First-principles data

harmonic transition-state theory on RPBE//rev-vdW-DF2 predicts that N2H4* → 2 NH2* at an Ir(111) surface covered beforehand by 1.2 (EtCp) per square nanometre (slab area 1.61 × 10⁻¹⁴ cm² per cell) (remark: any barrier to entering the layer is left out) has a log10 of the reaction probability per collision from the gas (300 °C, if the layer doesn't block it) of -2.7.

DFT (r2SCAN) predicts that an O–Y defect pair (O_i–Y_Al) in sapphire (aluminum(III) oxide) (charge 0, C1 symmetry, atom: the defect's O, with 1 O, 1 Al and 1 Y as neighbours) has an on-site force constant (stiffest axis, with all other atoms held) of 44.8 eV/Å², an on-site force constant (middle axis, with all other atoms held) of 24.4 eV/Å² and an on-site force constant (softest axis, with all other atoms held) of 8.85 eV/Å².